DFT results

Compound; Space group; System; Functional; CBM depth below vacuum [eV]
Fe11O12; P-1; (010) surface, ending in Fe3.5O3 (out of Fe4O3) over O, from the bulk band edges; r2SCAN+U; 2.6